Calculations on an O atom (bonded to 1 In and 2 Ga at 1.85 to 2.13 Å) in low-density amorphous InGaZnO₄ (4.75 g/cm³) (quenched sample no. 3, free of defects) with HSE06 on r2SCAN geometries (remark: such values missed their lab check; a learned potential made the glass) yield an electric quadrupole coupling constant C_Q of the O-17 nucleus of 5.35 MHz. With HSE06 on r2SCAN geometries, we obtain for an O atom (bonded to 3 In and 1 Ga at 1.93 to 2.44 Å) in a-In–Ga–Zn–O with cation ratio In:Ga:Zn = 2:1:1 (quenched sample no. 4, free of defects) (remark: such values missed their lab check; a learned potential made the glass) an electric quadrupole coupling constant C_Q of the O-17 nucleus of -1.86 MHz. With HSE06 on r2SCAN geometries, we obtain for an O atom (bonded to 3 Zn at 1.88 to 1.91 Å) in a-In–Ga–Zn–O with cation ratio In:Ga:Zn = 1:1:4 (quenched sample no. 2, free of defects) (remark: such values missed their lab check; a learned potential made the glass) an electric quadrupole coupling constant C_Q of the O-17 nucleus of 4.10 MHz. With LAK on r2SCAN geometries, we obtain for an O atom (bonded to 1 In and 2 Zn at 1.89 to 2.04 Å) in amorphous In-Ga-Zn oxide (In:Ga:Zn = 4:2:3) (defect-free, quenched sample 2) (remark: such values missed their lab check; a learned potential made the glass) an electric quadrupole coupling constant C_Q of the O-17 nucleus of 3.62 MHz. Calculations on an O atom (bonded to 3 Ga at 1.86 to 1.99 Å) in amorphous form of Ga₂O₃ (quenched sample no. 4, free of defects) with r2SCAN (remark: such values missed their lab check; a learned potential made the glass) yield an electric quadrupole coupling constant C_Q of the O-17 nucleus of 5.44 MHz and an electric field gradient asymmetry parameter of 0.67. Calculations on an O atom (bonded to 1 In and 3 Zn; 3.55 Å from the defect) at interstitial H (charge +1; as a hydroxyl; nearest metals Zn at 2.4 Å, Zn at 2.4 Å, Zn at 2.6 Å, Zn at 2.7 Å and Zn at 2.7 Å) in amorphous indium zinc oxide with an atomic In:Zn ratio of 1:5 with HSE06 on r2SCAN geometries (remark: such values missed their lab check; a learned potential made the glass) yield an electric quadrupole coupling constant C_Q of the O-17 nucleus of 1.78 MHz. With LAK on r2SCAN geometries, we obtain for an O atom (bonded to 2 In and 1 Ga; to 3 In and 1 Ga without the defect; 3.75 Å from the defect) at interstitial H (charge +1; as a hydroxyl; nearest metals Ga at 2.3 Å, Zn at 2.4 Å, Ga at 2.5 Å, Ga at 2.9 Å and In at 3.3 Å) in a-In–Ga–Zn–O with cation ratio In:Ga:Zn = 2:1:2 (remark: such values missed their lab check; a learned potential made the glass; includes a lasting rearrangement of the glass) an electric quadrupole coupling constant C_Q of the O-17 nucleus of 2.94 MHz. With r2SCAN, we obtain for an O atom (bonded to 1 Ga and 2 Zn; 2.01 Å from the defect) at interstitial H (charge -1; as a hydroxyl; nearest metals Zn at 2.4 Å, Zn at 2.4 Å, Zn at 2.5 Å, Ga at 2.8 Å and In at 3.0 Å) in amorphous In-Ga-Zn oxide (In:Ga:Zn = 1:1:2) (remark: such values missed their lab check; a learned potential made the glass; it may ionize in a larger cell; metals trap two of the electrons, and in HSE06 such forms are almost never as stable as charge +1) an electric quadrupole coupling constant C_Q of the O-17 nucleus of 4.25 MHz and an electric field gradient asymmetry parameter of 0.59. With r2SCAN, we obtain for an O atom (bonded to 4 In; 3.76 Å from the defect) at an O vacancy (charge +2; the missing O was bonded to 2 In and 1 Ga; nearest metals Ga at 2.5 Å, In at 2.5 Å, In at 2.6 Å, Ga at 2.7 Å and In at 3.4 Å) in amorphous In-Ga oxide (In:Ga = 1:1) (remark: such values missed their lab check; a learned potential made the glass) an electric quadrupole coupling constant C_Q of the O-17 nucleus of 2.77 MHz and an electric field gradient asymmetry parameter of 0.86. With LAK on r2SCAN geometries, we obtain for an O atom (bonded to 2 In, 1 Ga and 1 Zn at 1.88 to 2.35 Å) in amorphous In-Ga-Zn oxide (In:Ga:Zn = 2:2:1) (defect-free, quenched sample 2) (remark: such values missed their lab check; a learned potential made the glass) an electric quadrupole coupling constant C_Q of the O-17 nucleus of 2.64 MHz. With LAK on r2SCAN geometries, we obtain for an O atom (bonded to 1 In, 1 Ga and 2 Zn at 1.89 to 2.24 Å) in a-In–Ga–Zn–O with cation ratio In:Ga:Zn = 4:1:1 (quenched sample no. 4, free of defects) (remark: such values missed their lab check; a learned potential made the glass; the sign means little, as η is near 1) an electric quadrupole coupling constant C_Q of the O-17 nucleus of 1.92 MHz. With LAK on r2SCAN geometries, we obtain for an O atom (bonded to 1 Ga and 3 Zn at 1.88 to 2.05 Å) in a-In–Ga–Zn–O with cation ratio In:Ga:Zn = 1:3:6 (quenched sample no. 2, free of defects) (remark: such values missed their lab check; a learned potential made the glass) an electric quadrupole coupling constant C_Q of the O-17 nucleus of 2.83 MHz. Calculations on an O atom (bonded to 1 In and 3 Zn at 1.89 to 2.30 Å) in a-In–Ga–Zn–O with cation ratio In:Ga:Zn = 3:1:2 (quenched sample no. 2, free of defects) with r2SCAN (remark: such values missed their lab check; a learned potential made the glass) yield an electric quadrupole coupling constant C_Q of the O-17 nucleus of 2.05 MHz and an electric field gradient asymmetry parameter of 0.12. Calculations on an O atom (bonded to 4 In; 2.70 Å from the defect) at interstitial H (charge -1; as H on metal; nearest metals In at 1.8 Å, In at 2.1 Å, Zn at 2.3 Å, In at 3.2 Å and In at 3.3 Å) in a-In–Ga–Zn–O with cation ratio In:Ga:Zn = 5:1:3 with LAK on r2SCAN geometries (remark: such values missed their lab check; a learned potential made the glass; usually not the lowest form at this charge; includes a lasting rearrangement of the glass) yield an electric quadrupole coupling constant C_Q of the O-17 nucleus of 2.96 MHz. Calculations on an O atom (bonded to 4 Zn; 2.68 Å from the defect) at interstitial H (charge +1; as a hydroxyl; nearest metals Zn at 2.4 Å, Zn at 2.5 Å, Zn at 2.7 Å, Ga at 3.1 Å and Ga at 3.1 Å) in a-In–Ga–Zn–O with cation ratio In:Ga:Zn = 1:2:1 with LAK on r2SCAN geometries (remark: such values missed their lab check; a learned potential made the glass) yield an electric quadrupole coupling constant C_Q of the O-17 nucleus of 2.45 MHz. Calculations on an O atom (of a hydroxyl; neighbours In at 2.18 Å (which has 5 O), In at 2.19 Å (5 O); H at 0.982 Å; 0.98 Å from the defect) at interstitial H (charge +1; as a hydroxyl; nearest metals In at 2.6 Å, In at 2.6 Å, In at 3.0 Å, In at 3.1 Å and In at 3.2 Å) in amorphous In-Ga-Zn oxide (In:Ga:Zn = 10:1:1) with r2SCAN (remark: such values missed their lab check; a learned potential made the glass; includes a lasting rearrangement of the glass; the sign means little, as η is near 1) yield an electric quadrupole coupling constant C_Q of the O-17 nucleus of 5.67 MHz and an electric field gradient asymmetry parameter of 0.82.